Relaxed structures from a DFT study of these cases:
- bulk polar (Pca21) Hf0.5Zr0.5O2; ordered alloy, stress-free
- bulk rock-salt TiN; stress-free
- a shorted capacitor of polar (Pca21) Hf0.5Zr0.5O2 (001) between Ti-ended TiN(111) electrodes; 8 cation planes thick, ordered alloy, rock-salt TiN strained to fit the film, abrupt single-domain model

They can include metastable forms, forms that only their symmetry keeps from distorting, and reference structures, such as a clean host or a free molecule. Many lattices were held, and may come from another functional. Learned potentials proposed many of the starting structures, and made any amorphous part.

A periodic stack of film and electrode (1 H, 24 Hf, 30 N, 96 O, 40 Ti and 24 Zr atoms), relaxed in r2SCAN+rVV10 with its third lattice vector free:
215
Lattice="5.2453 0 0 0.0046 15.1053 0 0.7717 -7.6399 29.9626" pbc="T T T"
Zr 2.604 12.542 0.036
O 0.823 1.506 0.685
O 0.803 6.506 0.713
O 3.484 0.877 0.835
O 3.515 10.959 0.81
O 0.871 11.501 0.758
O 4.079 3.607 1.034
O 1.493 3.904 1.1
O 4.103 8.538 1.071
O 1.471 13.938 1.087
O 1.438 8.888 1.24
O 4.139 13.602 1.17
H 3.249 6.385 1.421
Hf 0.158 2.493 2.393
Hf 0.154 7.499 2.447
Hf 0.191 12.536 2.449
Zr 2.817 -0.178 2.481
Zr 2.755 4.863 2.511
Zr 2.799 9.868 2.478
O 1.887 1.486 3.187
O 1.94 11.554 3.216
O 4.556 0.85 3.258
O 4.527 5.842 3.257
O 1.813 6.46 3.327
O 4.579 10.89 3.262
O 3.83 3.461 3.668
O 1.173 3.818 3.689
O 3.834 8.486 3.692
O 3.859 13.542 3.72
O 1.208 13.905 3.698
O 1.193 8.854 3.753
Hf 5.096 -0.221 4.991
Zr 2.468 2.45 4.973
Hf 5.096 4.823 4.989
Zr 2.45 7.5 5.018
Hf 5.097 9.851 5.008
Zr 2.484 12.535 5.001
O 3.337 0.757 5.709
O 3.344 5.802 5.725
O 3.341 10.835 5.727
O 0.723 1.44 5.754
O 0.716 6.471 5.812
O 0.726 11.517 5.763
O 4.06 3.443 6.232
O 1.418 3.818 6.234
O 4.057 -1.59 6.27
O 1.411 -1.211 6.255
O 4.053 8.482 6.268
O 1.408 8.866 6.289
Zr 2.795 -0.213 7.526
Hf 5.42 2.472 7.514
Zr 2.786 4.822 7.515
Hf 5.425 7.521 7.545
Zr 2.801 9.872 7.539
Hf 5.436 12.55 7.534
O 1.931 1.487 8.237
O 4.543 0.798 8.275
O 4.538 5.852 8.283
O 1.919 6.517 8.287
O 4.569 10.868 8.28
O 1.944 11.57 8.257
O 3.863 -1.575 8.812
O 1.218 -1.185 8.803
O 3.852 3.465 8.765
O 1.21 3.843 8.771
O 3.865 8.508 8.814
O 1.226 8.883 8.823
Hf 5.101 4.829 10.026
Zr 2.467 -2.542 10.08
Hf 5.067 -0.221 10.071
Zr 2.479 2.441 10.052
Zr 2.482 7.515 10.071
Hf 5.097 9.855 10.067
O 0.682 1.479 10.749
O 3.357 0.79 10.845
O 3.37 5.84 10.798
O 3.358 10.854 10.806
O 0.729 11.529 10.792
O 0.742 6.483 10.856
O 1.384 -1.192 11.339
O 4.05 3.482 11.265
O 1.409 3.842 11.302
O 4.027 -1.574 11.369
O 4.078 8.493 11.36
O 1.431 8.873 11.362
Hf 5.404 2.504 12.531
Hf 5.427 -2.572 12.579
Zr 2.802 4.833 12.558
Hf 5.474 7.53 12.61
Zr 2.843 9.868 12.613
Zr 2.769 -0.251 12.703
O 1.862 1.507 13.161
O 1.946 11.554 13.341
O 4.562 5.876 13.392
O 1.931 6.493 13.42
O 4.602 10.822 13.368
O 4.444 0.941 13.535
O 3.901 3.491 13.748
O 1.133 -1.19 13.841
O 1.276 3.808 13.836
O 3.932 -1.706 13.885
O 3.95 8.461 13.911
O 1.325 8.892 13.915
Zr 2.552 2.263 14.966
Zr 2.394 -2.438 15.119
Hf 5.151 4.775 15.056
Hf 5.099 9.812 15.147
Hf 4.794 -0.24 15.183
Zr 2.502 7.527 15.191
O 3.781 -3.931 16.037
O 0.953 1.163 15.978
O 1.135 -3.908 16.087
O 1.214 6.085 16.096
O 3.851 6.16 16.134
O 3.872 3.643 16.154
O 0.947 -1.437 16.334
O 1.263 3.556 16.359
O 1.188 8.661 16.444
O 3.858 8.672 16.432
O 3.719 1.179 16.472
O 3.678 -1.466 16.592
Zr 2.205 -0.043 17.243
Hf 5.071 -2.879 17.433
Hf 5.096 2.535 17.443
Zr 2.543 4.883 17.437
Hf 5.184 7.253 17.394
Zr 2.533 9.98 17.553
O 0.736 -4.475 18.677
O 3.389 -3.23 18.694
O 0.822 1.189 18.701
O 3.378 2.869 18.681
O 0.705 -1.649 18.869
O 3.296 -0.147 18.961
Ti 4.213 -4.683 20.023
Ti 1.664 2.893 19.991
Ti 4.195 4.4 19.95
Ti 1.549 5.959 19.981
Ti 1.61 -3.161 20.087
Ti 4.178 -1.655 20.128
Ti 4.166 1.366 20.089
Ti 4.148 7.426 20.057
Ti 1.504 8.993 20.051
Ti 1.535 -0.148 20.154
N 5.096 2.884 21.124
N 2.447 4.414 21.122
N 5.056 5.923 21.091
N 2.392 7.456 21.101
N 2.452 -4.66 21.196
N 5.077 -3.15 21.191
N 2.434 -1.644 21.239
N 5.041 -0.143 21.229
N 2.444 1.376 21.195
N 5.028 8.938 21.165
Ti 3.316 2.912 22.33
Ti 0.675 4.409 22.29
Ti 3.3 5.913 22.288
Ti 0.683 7.425 22.329
Ti 3.293 8.941 22.342
Ti 0.667 -4.65 22.374
Ti 3.321 -3.15 22.409
Ti 0.708 -1.643 22.419
Ti 3.338 -0.132 22.405
Ti 0.707 1.383 22.366
N 4.191 4.413 23.54
N 4.187 -4.661 23.613
N 1.575 -3.153 23.631
N 4.199 -1.643 23.643
N 1.567 -0.126 23.637
N 4.195 1.386 23.6
N 1.577 2.897 23.564
N 1.55 5.921 23.552
N 4.164 7.431 23.568
N 1.548 8.941 23.587
Ti 5.055 -6.169 24.825
Ti 2.439 -4.68 24.847
Ti 2.452 1.392 24.835
Ti 5.057 2.889 24.815
Ti 2.431 4.43 24.771
Ti 5.022 5.923 24.778
Ti 2.434 7.429 24.806
Ti 5.066 -3.149 24.885
Ti 2.463 -1.627 24.9
Ti 5.067 -0.14 24.901
N 0.716 4.409 25.944
N 3.28 -6.182 26.015
N 0.706 -4.661 26.036
N 0.682 1.392 26.045
N 3.334 2.92 25.972
N 3.284 5.916 25.967
N 5.886 7.428 26.016
N 3.372 -3.156 26.109
N 0.701 -1.633 26.093
N 3.325 -0.124 26.062
Ti 4.222 4.42 27.042
Ti 4.236 -4.756 27.137
Ti 1.621 -3.169 27.112
Ti 1.607 2.906 27.074
Ti 1.545 5.927 27.075
Ti 4.06 7.421 27.146
Ti 1.495 -6.173 27.166
Ti 1.613 -0.083 27.181
Ti 4.138 1.416 27.191
Ti 4.24 -1.633 27.315
O 2.497 4.442 28.235
O 5.124 3.005 28.259
O 5.022 -6.333 28.408
O 2.246 7.359 28.422
O 2.281 1.489 28.53
O 4.915 5.939 28.471
O 4.364 -1.745 29.271
Hf 6.003 -2.741 29.79
Hf 5.874 7.384 29.848
Zr 3.339 -5.15 29.917
Zr 3.293 -0.155 29.861
Hf 5.981 2.222 29.946
